DFT results

HSE run on rhombohedral CoRu2Pd3 (space group R32) (remark: doubtful) finished: heat of formation = 0.09 eV atom⁻¹
PBEsol+DMFT run on cubic Ti6In2O (space group Fm-3m) finished: largest screened d-shell local moment in the paramagnetic phase = 0.200 μB, largest instantaneous d-shell moment m_inst = 1.667 μB
PET-OMat-S (machine-learned potential) run on trigonal PdCo6Sn4 (space group P3m1) finished: incompressibility = 105 GPa
HSE run on orthorhombic ThTeF2 (space group Pmmn) finished: computed band gap = 2.13 eV